DFT results

Ca2Pd3Sb2 in C2/m, no. 12, (100) surface, 5.0 Å thick by r2SCAN (remark: doubtful) => density of states within about 0.2 eV of the Fermi level 0.631 states/eV per atom
TaNbCu3Al3 in P4mm, no. 99, Co substitutional on Cu (next to 2 Al, 6 Cu, 2 Nb and 2 Ta), substituted fraction x = 1/12 by r2SCAN => density of states within about 0.4 eV of the Fermi level 0.550 states/eV per atom
LaNi2SbN in Cmcm, no. 63, (100) surface, 7.5 Å thick by HSE06 => density of states within about 0.2 eV of the Fermi level 0.428 states/eV per atom
LaHfAu2Ga2 in Amm2 by r2SCAN+SOC => density of states within about 0.4 eV of the Fermi level 0.584 states/eV per atom